DFT results

unsupported (0001) slab of corundum-type α-Al₂O₃ (space group R3̄c) containing 8 cation layers, indexed on a 4.8 × 4.8 × 13.0 Å cell, at -2% biaxial strain, bare by one-shot HSE06 on r2SCAN+rVV10 orbitals and geometries (remark: not checked against measurements) => E_surf (mean of both faces, relative to the equally strained crystal) 2.01 J/m², energy relative to the bulk α (corundum, R-3c) phase without strain 330.7 meV per cation, energy of the equally strained crystal that it was cut from relative to the bulk α (corundum, R-3c) phase without strain 36.8 meV per cation
isolated slab with 8 metal-atom layers built from bulk P21/c ZrO₂ in the (011) orientation, with 1 × (3 O replaced by 2 N) on each face per 38 Å² cell by PBEsol on r2SCAN+rVV10 geometries (remark: not checked against measurements) => E_surf (mean of both faces, relative to the crystal and free NH3 and H2O at 0 K) 3.41 J/m², formation energy relative to bulk monoclinic P21/c and gas-phase NH₃ and H₂O at 0 K 1008.5 meV per cation, reaction energy per 3 O replaced by 2 N in the bare film, consuming NH₃ and releasing H₂O (negative if favorable) 4.540 eV, magnitude of the vacuum-level step across the film 0.00 eV
isolated slab with 6 metal-atom layers built from bulk P21/c HfO₂ in the (100) orientation, with 1 × (O replaced by 2 Cl) on each face per 27 Å² cell by HSE06 on r2SCAN+rVV10 geometries (remark: not checked against measurements) => E_surf (mean of both faces, relative to the crystal and free HCl and H2O at 0 K) 1.08 J/m², formation energy relative to bulk monoclinic P21/c and gas-phase HCl and H₂O at 0 K 304.6 meV per cation, reaction energy relative to the bare film per O replaced by 2 Cl, consuming HCl and releasing H₂O (negative if favorable) -1.266 eV, magnitude of the vacuum-level step across the film 0.00 eV, change in ionization potential relative to the bare film (from the bulk VBM, averaged over both surfaces) 0.69 eV
a free-standing (011) film of 8 cation layers cut from polar orthorhombic (Pca21) Hf0.5Zr0.5O2, polar axis c, Hf and Zr in alternate planes, with 2 H2O taken up on each face and 1 × (H⁺ taken off on the positive face and H⁺ added on the negative face) per 37 Å² cell by one-shot HSE06 on r2SCAN+rVV10 orbitals and geometries (remark: not checked against measurements) => E_surf (mean of both faces, relative to the crystal and free H2O at 0 K) 0.28 J/m², E − E_ref (ref.: bulk monoclinic P21/c with isolated H₂O at 0 K) 146.4 meV per cation, parent bulk phase energy with the monoclinic (P21/c) bulk set to zero 66.1 meV per cation
freestanding anatase-phase (I41/amd) TiO₂ nanosheet with (101) faces and 4 cation layers, 2×1 cell, with 1 H2O taken up on each face per 39 Å² cell by LDA on r2SCAN+rVV10 geometries (remark: the same calculation in r2SCAN+rVV10 missed its lab check) => E_surf (mean of both faces, relative to the crystal and free H2O at 0 K) 0.31 J/m², energy of adsorption on the initially bare film, per H₂O (negative when energetically favoured) -1.142 eV
freestanding 2-cation-layer (100) slab cleaved from bulk C2/m β-Ga₂O₃, indexed on a 12.2 × 3.0 × 5.8 Å cell, bare by r2SCAN on r2SCAN+rVV10 geometries (remark: not checked against measurements) => E_surf (mean of both faces) 0.63 J/m², energy relative to the bulk β (C2/m) phase 346.5 meV per cation, magnitude of the vacuum-level step across the film 0.00 eV
pentamolybdenum trisilicide(110) surface (I4/mcm), outer planes as cut: Mo2/Si/Mo2/Mo2Si2 at depths of 0.0/0.1/1.0/2.4 Å, axes: 9.7 × 9.7 × 4.9 Å by rev-vdW-DF2 (remark: not checked against measurements) => E_surf (at mid-range chemical potentials) 3.02 J/m², E_surf (Si-poor limit) 2.98 J/m², E_surf (Si-rich limit) 3.06 J/m²
tungsten disilicide, (1 1 -1) surface, C11b structure, unreconstructed, vicinal to (110), lowest-energy edge termination in PBEsol at midway chemical potentials, whose least coordinated atom is Si with 5 neighbours, with 1 more Si atom per period than the crystal and its terraces would have by DFT-PBEsol (remark: not checked against measurements) => E_surf (chemical potentials midway between the pure elements' limits) 2.40 J/m²
titanium disilicide(131) surface (Fddd), outer planes as cut: TiSi2/TiSi2/TiSi2/TiSi2 at depths of 0.0/0.6/2.3/2.9 Å, axes: 4.8 × 8.3 × 8.5 Å by r2SCAN+rVV10//rev-vdW-DF2 (remark: not checked against measurements) => E_surf 2.05 J/m²
dinickel silicide(110) surface (Pnma), outer planes as cut: Ni/Ni/Ni/Si at depths of 0.0/0.2/0.6/0.8 Å, axes: 5.0 × 3.7 × 7.0 Å by r2SCAN+rVV10//rev-vdW-DF2 (remark: not checked against measurements) => E_surf (at mid-range chemical potentials) 2.77 J/m²